First-principles data

PBEsol run on stannite Cu2HgGeTe4 in I-42m, (100) surface, 9.2 Å film finished: electron affinity = 4.7 eV
HSE06 run on MnFe6Al5 in Cmmm, (010) surface, 6.0 Å film (remark: doubtful) finished: work function = 4.6 eV
GW (G0W0 from r2SCAN) run on SnPtO4 in I4_1md, oxygen-site nitrogen (next to 1 Pt and 2 Sn), 1/16 substitution finished: computed widest gap near the Fermi level = 1.846 eV, computed gap between filled and empty levels = 1.846 eV
PBEsol run on Mg2Rh2Al in P4/mbm finished: density of states within about 0.2 eV of the Fermi level = 0.268 states/eV per atom, shear modulus (Hill average) = 52.40 GPa, Young's modulus (Hill average) = 136.4 GPa, elastic constant C11 = 197.7 GPa, elastic constant C12 = 130.2 GPa, elastic constant C13 = 64.11 GPa
r2SCAN run on AuCuIn4 in P4/mmm finished: bulk modulus = 72 GPa
r2SCAN run on NiCu8 in I4/mmm finished: lattice constant a = 7.548 Å, lattice constant c = 3.568 Å, density = 9.265 g/cm³, mean distance to the nearest neighbour = 2.503 Å, shortest distance between two atoms = 2.500 Å
SCAN+rVV10 run on BaRu2O6 in Pbam, (100) surface, 12.0 Å film finished: computed band gap = 0.0 eV
HISS run on Ra2FeTaO6 in Fm-3m (remark: not the ground state) finished: computed widest gap near the Fermi level = 3.719 eV, computed gap between filled and empty levels = 3.719 eV, largest spin moment on one atom = 4.309 μB
r2SCAN run on wolframite-type GaTaO4, tantalum-site iridium, 1/4 substitution finished: net spin moment of the cell = 2 μB, largest spin moment on one atom = 0.922 μB
PBEsol run on Rb2MgCdF6 in Fm-3m, neutral F vacancy, 30-atom cell, from the pure elements (remark: doubtful) finished: formation energy = 5.3 eV
DD-r2SCANH run on MgCuP in F-43m, neutral Cu-on-Mg antisite, 24-atom cell (remark: doubtful) finished: net spin moment of the cell = 0.249 μB, largest spin moment on one atom = 0.025 μB
HSE06 run on fcc NpH2, neptunium-site hafnium, 1/16 substitution (remark: not the ground state) finished: density of states within about 0.4 eV of the Fermi level = 0.161 states/eV per atom, spin polarisation near the Fermi level = -38.88 %, net spin moment of the cell = 66.33 μB, largest spin moment on one atom = 3.214 μB
BEEF-vdW run on RhTeBr in P3m1, rhodium-site palladium, 1/9 substitution finished: computed widest gap near the Fermi level = 0.633 eV, computed gap between filled and empty levels = 0.000 eV
PET-OMat-S (machine-learned potential) run on Sn5Te7 in P-3m1, tin-site bismuth (site 2 of 3), 1/15 substitution (remark: doubtful: it includes the strain energy of another functional's geometry) finished: substitution energy = 0.0 eV
optB88-vdW run on Ti3Ru(100) surface in Immm, 9.2 Å slab finished: density of states within about 0.2 eV of the Fermi level = 1.358 states/eV per atom
HSE06 run on Mn2Au3Al(110) surface in P4mm, 4.8 Å slab finished: largest spin moment on one atom = 4.532 μB
WC run on Sc2IrPt(110) surface in P4/mmm, 4.5 Å slab finished: computed band gap = 0.0 eV
PBEsol run on ScZrSnC in P-6m2 finished: density of states within about 0.2 eV of the Fermi level = 0.338 states/eV per atom, shear modulus (Hill average) = 81.74 GPa, Young's modulus (Hill average) = 199.5 GPa, elastic constant C11 = 239.6 GPa, elastic constant C12 = 63.45 GPa, elastic constant C13 = 60.45 GPa
HSE06 run on Hg3Zn2Se5 in Cm finished: computed widest gap near the Fermi level = 0.622 eV, computed gap between filled and empty levels = 0.622 eV
HSE06 run on FrZnBi(11-20) surface in P-6m2, 9.4 Å slab finished: computed smallest direct gap = 1.146 eV
PBEsol run on Ba2RhIr3Sn4 in P-4m2 finished: density of states within about 0.4 eV of the Fermi level = 0.632 states/eV per atom
PBEsol+DMFT run on CrAs2 in Pnn2, arsenic-site sulfur, 1/24 substitution finished: largest lasting moment of a d shell in the paramagnet = 2.772 μB, largest instantaneous moment of a d shell = 3.124 μB
PET-MAD-S 1.6 (machine-learned potential) run on TaIr2Cu(100) surface in I4/mmm, 4.0 Å slab finished: surface energy = 2.7 J/m2
PBEsol run on CaPd2Sn in P63/mmc, neutral Pd vacancy, 32-atom cell, from the pure elements finished: formation energy = 1.1 eV